First-principles data

[PBE+D3(BJ)] Ag6Au5Sb3 (P3m1) (remark: doubtful: it includes the strain energy of another functional's geometry): formation energy = 0.1 eV per atom
[SCAN] MoCr2O9 (P-3m1) (remark: doubtful: it includes the strain energy of another functional's geometry): formation energy = -1.5 eV per atom
[PET-OMat-S (machine-learned potential)] ScZrIr4 (F-43m): formation energy = -0.7 eV per atom
[DFT-PBEsol] W3HfS4O4 (Cmmm) (remark: doubtful: it includes the strain energy of another functional's geometry): formation energy = -1.4 eV per atom
[DFT-PBEsol] HfZrO4 (R-3m): formation energy = -3.6 eV per atom
[WC] TaGaBa2O6 (Fm-3m) (remark: doubtful: it includes the strain energy of another functional's geometry): formation energy = -2.8 eV per atom
[DFT-PBEsol] CoCaCl5 (C2/c): formation energy = -1.3 eV per atom
[SevenNet-0 (machine-learned potential)] ZrSi4Ge5 (Imm2): formation energy = 0.1 eV per atom